CoYSi₂ (Cmcm) by r2SCAN+SOC + Boltzmann transport (remark: the same calculation in r2SCAN missed its lab check) → phonon-limited electron mean free path at 295 K along the a axis, calculated as ρλ divided by the phonon-limited resistivity 5.40 nm, electron mean free path in the b direction at 295 K, as the ρλ product over the electron-phonon resistivity 4.51 nm, EMFP at 295 K, ∥ c (ρλ product / phonon-limited resistivity) 5.52 nm, current-weighted electron MFP along a at 295 K 6.02 nm, current-weighted electron MFP along b at 295 K 4.64 nm, λ_e along c (current-weighted, T = 295 K) 5.96 nm